Calculated properties

Within TASK on r2SCAN+rVV10 geometries, a shorted capacitor of polar (Pca21) Hf0.5Zr0.5O2 (001) on Ti-ended TiN(111) and under W(110) (8 cation planes thick, ordered alloy, rock-salt TiN and bcc W strained to fit the film, abrupt single-domain model, polarization counted from cubic fluorite, polarized away from the top interface) (remark: not checked against measurements; the film became distorted at an interface) is found to have an out-of-plane internal field E_int in the film (positive if parallel to the polarization) of -5.7 MV/cm.

Sb_{In} in cubic indium oxide (In(S6) site, q = +2, without phonon-carrier scattering, n_def = 1e20 cm⁻³) was studied in r2SCAN + T-matrix and Boltzmann transport (remark: this method missed its lab check on dopants that give free carriers), where its lattice thermal conductivity κL at room temperature in the mass-only approximation for defect scattering equals 13.4 W/(m·K).

an unsupported 4-cation-layer slab model of the (111) surface of cubic fluorite CeO2 (Fm-3m) (no adsorbates) was studied in r2SCAN+rVV10 (remark: not checked against measurements), where its interlayer separation Δz between cation planes 1 and 2 (plane 1 at the surface, two-face average) equals 3.112 Å and its interlayer separation Δz between cation planes 2 and 3 (plane 1 at the surface, two-face average) equals 3.137 Å.

Within ωB97M-V//ωB97X-D3(BJ), the gas-phase dissociative ionization e⁻ + MoOS2 → MoS2⁺ + O + 2 e⁻ (remark: not checked against measurements) is found to have a 0 K thermochemical threshold energy of 13.76 eV.

The reaction BuSH → SBu* + H* (by S-H scission, opening one of the surface's Si-Si bonds; BuSH = butanethiol) on Cl-passivated Si(100)-2×1 with each dimer atom bonded to one Cl (surface cell area 1.18 nm²) was studied in HSE06-D3(BJ)//r2SCAN+rVV10 (remark: r2SCAN+rVV10 missed its lab check on barriers), where its activation barrier from the adsorbed state equals 1.49 eV and its energy of the transition state with respect to the separated reactants equals 1.10 eV.

europium-doped HfO2, monoclinic P21/c polymorph, 6.25% cation-site substitution, 1.56% of O sites vacant as compensation (fully relaxed Hf30Eu2O63 supercell, one special quasi-random structure) was studied in HSE06 (remark: not checked against measurements), where its minimum pseudocubic lattice parameter equals 5.168 Å, its pseudocubic lattice parameter bpc, with apc ≤ bpc ≤ cpc equals 5.189 Å and its longest pseudocubic lattice parameter equals 5.333 Å.

the aqueous cleavage of the Y-O bond of Y(OH)2(H2O)-OSi(OH)3 (a cluster model of a silicate of Y) by F⁻ (3 further explicit waters, etchant at 1 mol/L, a path on which the metal first binds the new group) was studied in ωB97M-V/SMD//B3LYP-D4 (remark: this method missed its lab check; includes the metal's uptake of water; the metal may hold too few waters; forms with a further bridge, which can be much lower, were left out), where its reactant complex (RC) electronic energy relative to infinitely separated reactants equals -125.1 kJ/mol, its ΔE_elec of TS1 (Y-F formation) vs. separated reactants equals -106.0 kJ/mol, its electronic energy ΔE of intermediate 1 (bond unbroken, new ligand other than H₂O on the metal centre) with respect to the free reactants equals -140.6 kJ/mol, its ΔE(TS2, 2 H transfers) relative to separated reactants equals -100.9 kJ/mol, its ΔEel of INT2 vs. separated reactants (scissile bond intact, new non-aqua ligand on the metal) equals -118.1 kJ/mol and its electronic energy of the post-reactive complex measured from the reactants at infinite separation equals -102.1 kJ/mol.

Within scalar-relativistic ωB97M-V, the N + Na system (two neutral atoms in free space) (lowest state found, E(AB) − E(A) − E(B)) (remark: not checked against measurements) is found to have a potential energy of interaction with the atoms 0.07 Å apart of 10038.6 eV, a potential energy of interaction with the atoms 0.1 Å apart of 5972.0 eV, a potential energy of interaction with the atoms 0.125 Å apart of 4188.9 eV, a potential energy of interaction with the atoms 0.15 Å apart of 3082.2 eV, a potential energy of interaction with the atoms 0.2 Å apart of 1860.3 eV and a potential energy of interaction with the atoms 0.25 Å apart of 1229.3 eV.

The reaction MoOCl4 → MoOCl3* + Cl* on fluorine-functionalized amorphous Al2O3 at a coverage of 7.2 F/nm² (surface cell area 1.11 nm²) was studied in ωB97M-V//r2SCAN+rVV10 (remark: not checked against measurements; one patch of a glass that a learned potential made; the slab has a lower form), where its reaction energy from the separated reactants to the adsorbed products equals -1.21 eV.

The P–vacancy complex in cubic rhodium (Fm-3m, #225) (exposed to PH3 and H2 at 1 bar each, equilibrium vacancy population, compound formation suppressed) was studied in r2SCAN+rVV10 on rescaled r2SCAN geometries (remark: not checked against measurements; it has a very soft mode at the vacancy, so its vibrations are rough; beyond the dilute limit, so only a formal value), where its log₁₀ ceq (dissolved P atoms per host atom, T = 100 °C) equals 10.8, its log₁₀ ceq (dissolved P atoms per host atom, T = 400 °C) equals 7.4 and its log₁₀ ceq (dissolved P atoms per host atom, T = 800 °C) equals 6.0.

Within HSE06 on r2SCAN geometries, an O atom (bonded to 2 In and 1 Zn; 2.77 Å from the defect) at an O vacancy holding two H (charge 0; as two H on metals; the missing O was bonded to 1 In, 1 Ga and 1 Zn; nearest metals Ga at 1.7 Å, Zn at 1.8 Å, In at 2.7 Å, Zn at 2.8 Å and In at 3.5 Å) in reduced-density amorphous InGaZnO4 (ρ = 5.24 g cm⁻³) (remark: such values missed their lab check; a learned potential made the glass; the sign means little, as η is near 1) is found to have a C_Q(¹⁷O) of -6.08 MHz.

Within HSE06, a substitutional Mn impurity in diamond (carbon) (minimum-energy configuration at every charge state) is found to have a formation energy change ΔE_form at the VBM for defect charge +1 and a -1.5% hydrostatic change in cell volume of 396 meV, a formation energy change ΔE_form at the VBM for defect charge +1 and a +1.5% hydrostatic change in cell volume of -386 meV, a formation energy relative to the unstrained crystal at -2% biaxial strain in the (001) plane, most stable orientation, defect charge +1, Fermi energy at the valence band edge of 1052 meV, a formation energy relative to the unstrained crystal at +2% biaxial strain in the (001) plane, most stable orientation, defect charge +1, Fermi energy at the valence band edge of -668 meV, a formation enthalpy change of the defect in charge state +1 with uniaxial loading along [110] to -1% strain, preferred orientation, Fermi energy at the valence-band edge of 274 meV and a formation enthalpy change of the defect in charge state +1 with uniaxial loading along [110] to +1% strain, preferred orientation, Fermi energy at the valence-band edge of -169 meV.

substitutional Ti at the Al site 4.9 Å below the Al/Sc-terminated Al3Sc(111) surface was studied in rev-vdW-DF2 (remark: this method missed its lab check on pure metals), where its substitutional energy of Ti at the Al site (μ_Ti and μ_Al from the pure solids) equals 0.86 eV.

The Si_{Hf}-Si_{Hf} associate in monoclinic hafnium oxide (charge 0, C1 symmetry, local vibrational mode: the highest of 2, mainly a stretch of O-Si) was studied in PBEsol at r2SCAN's lattice (remark: its lab check passed, but had no case like this), where its wave number within the harmonic approximation equals 897 1/cm.

Within r²SCAN, P_{O} in α-quartz silica (P3_221, #154) (total magnetic moment 1 μB for q = 0 and 0 μB for q = -1) is found to have a ΔQ (0/-1) of 1.78 amu^½ Å and a maximum atomic displacement between charge states 0 and -1 of 0.14 Å.

The reaction HBr(g) → HBr(surface, split or whole) on initially bare InP(110), after adsorbing 0.7 HBr per nm² (1.47 nm² cell) was studied in RPBE//r2SCAN+rVV10 (remark: r2SCAN+rVV10 missed its lab check on metals), where its integral reaction energy at this coverage, averaged from zero coverage equals -1.16 eV.

Within DD-RSH-CAM, Se_{O} in anatase titanium dioxide (remark: an unsure finite-size correction) is found to have a (+6/+2) charge transition level above the VBM of 3.10 eV and a (+6/+2) charge transition level below the CBM of 1.56 eV.

Within B2GP-PLYP-D3(BJ)//ωB97X-D3(BJ), the gas-phase dissociative electron attachment e⁻ + AuMe(NH3) → AuMe⁻ + NH3 (remark: not checked against measurements) is found to have a 0 K thermochemical threshold energy of 0.70 eV.

an antiparallel bilayer of PtS2 on H-MoTe2 in AbA CbA stacking (anion positions in capital letters, lowest plane first, strained to remove the lattice mismatch) was studied in optB86b-vdW (remark: not checked against measurements), where its calculated bandgap energy equals 0.70 eV.

Within HSE06 (relaxed in HSE06), oxygen vacancy (V_O) in amorphous indium gallium oxide with In:Ga = 1:2 (180-atom model no. 1) (remark: a learned potential made the glass; not checked against measurements; the RPA puts such levels lower in energy; corrected for the glass's own relaxation) is found to have a defect level +2/0 below EC (positive = below the CBM), with each charge state at its minimum-energy site of -0.20 eV.

Within transition-state theory on r2SCAN+rVV10, a single W adatom on one layer of pseudomorphic Ag on Mo(110) (remark: not checked against measurements; the clean slab's structure differs between functionals; the added element's arrangement is assumed) is found to have an adatom hop rate per path along the easy diffusion direction at 25 °C of 2.2e+07 s⁻¹, an adatom hop rate per path along the easy diffusion direction at 100 °C of 2.1e+08 s⁻¹, an adatom hop rate per path along the easy diffusion direction at 250 °C of 2.8e+09 s⁻¹ and an adatom hop rate per path along the easy diffusion direction at 400 °C of 1.2e+10 s⁻¹.

Within ωB97X-D3(BJ), gaseous AlF2I⁺ (doublet, cation of: difluoroiodoaluminium) is found to have a distance between the central Al atom and a coordinating F atom of 1.612 Å, an internuclear separation R(Al–I) of 2.578 Å, a bond angle ∠(F–Al–F) of 143 deg and a F–Al–I interatomic angle of 109 deg.

An In atom (bonded to 6 O; 3.27 Å from the defect) at interstitial H (charge -1; as H on metal; nearest metals Zn at 1.7 Å, In at 1.9 Å, Ga at 2.4 Å, Zn at 3.2 Å and In at 3.3 Å) in amorphous In-Ga-Zn oxide (In:Ga:Zn = 3:1:2) was studied in HSE06 on r2SCAN geometries (remark: such values missed their lab check, which had only other elements; a learned potential made the glass; usually not the lowest form at this charge), where its C_Q (e²qQ/h) of ¹¹⁵In equals -301 MHz.

a wurtzite AlN(0001) film sandwiched between Ti-terminated TiC(111) electrodes under short-circuit conditions (8 cation layers thick, rock-salt TiC strained to match the film, abrupt interfaces, single domain) was studied in PBEsol on r2SCAN+rVV10 geometries (remark: not checked against measurements), where its out-of-plane internal field E_int in the film (positive if parallel to the polarization) equals 4.2 MV/cm.

Within r2SCAN-D4//ωB97X-D3(BJ), the gas-phase dissociation InF3(SMe2) → InF3 + Me2S (remark: not checked against measurements) is found to have a dissociation energy at 0 K of 1.36 eV.

Mo(CO)6 adsorbed on a full inhibitor layer of acetylacetone (enol) (bound by Hacac + NH2* → C5H7O2* + NH3; 3.4 per nm²) on a-Si3N4 surface bearing 4.3 NH2 groups and 4.3 NH groups per nm² (surface cell area 1.16 nm²) was studied in r2SCAN+rVV10 (remark: one patch of a glass that a learned potential made; the slab has a lower form), where its minimum O(molecule)–H(inhibitor) distance equals 2.51 Å, its elevation of the precursor's Mo above the highest non-hydrogen atom of the undisturbed layer equals 3.0 Å and its Q_Bader(adsorbate) equals -0.02 e.

Interstitial Ar diffusion in cubic titanium nitride (Fm-3m, #225) (stable configuration: substitutional Ar on the N sublattice plus the ejected N atom) was studied in PBEsol + harmonic transition-state theory on rescaled r2SCAN geometries and vibrations (remark: not checked against measurements; the small cell strains the interstitial, raising its energy; the small cell strains the saddle, raising its energy; most of the impurity would be trapped at vacancies, so a measured diffusivity would be lower), where its log₁₀ D (D in m²/s) at 100 °C equals -31.9, its log₁₀ D (D in m²/s) at 400 °C equals -21.2, its log₁₀ D (D in m²/s) at 800 °C equals -16.2, its effective activation energy of diffusivity, −kB d(ln D)/d(1/T), at 400 °C equals 1.78 eV and its base-10 logarithm of the Arrhenius prefactor for diffusion in m²/s at 400 °C equals -7.9.

Within HSE06 on r2SCAN+rVV10 geometries, LaLuO3 with the perovskite structure ((001) epilayer with +3% biaxial strain, sp. gr. P21/m) (remark: not checked against measurements; 4f levels left out) is found to have a calculated bandgap energy of 6.41 eV.

the gas-phase ligand exchange Nb(CH3)3Cl2 + AlCl3 → Nb(CH3)2Cl3 + Al(CH3)Cl2 was studied in r2SCAN-D4//ωB97X-D3(BJ) (remark: not checked against measurements), where its H(products) − H(reactants) at 298 K equals -15.2 kJ/mol.

Within r²SCAN, t-HfO2 (space group P42/nmc) co-doped with 3.12% Y and 3.12% Sc on cation sites plus 1.56% compensating V_O per O site (fully relaxed Hf30YScO63 supercell, one special quasi-random structure) (remark: the same calculation in r2SCAN+rVV10 missed its lab check; the tetragonal cell is distorted, and is tetragonal only on average) is found to have a mean static dielectric constant at fixed strain of 37.1, a smallest principal component of the clamped static dielectric tensor of 19.3, an intermediate principal static dielectric constant (strain-clamped) of 36.9 and a greatest principal value of the static relative permittivity tensor at zero strain change of 55.2.

The reaction Ni* + NH3(g) → Ni(NH3)* at a top Ni atom (originally bonded to 5 Cl) on NiCl2(10-14) (1.44 nm² supercell) was studied in RPBE//r2SCAN+rVV10 (remark: not checked against measurements), where its ΔE_uptake of the ligand equals -0.71 eV.

Within HSE06, a C dangling bond back-bonded to three Si atoms near the interface of SiO2 on the polar (0001) and (000-1) faces of 4H-SiC (0.8 Å into the 4H-SiC from interface 2, the C face, (000-1), of 4H-SiC against SiO2, total charge +1, reaction: C-H + H in a bond of the channel → bare C + H2) (remark: one path at one site in one model; an end point may not be fully relaxed; the path dips below its start; this method missed its lab check) is found to have an energy of the initial state relative to the neutral dangling bond alone, H2 in the gas and a hole at the valence edge of 4H-SiC of -1.55 eV.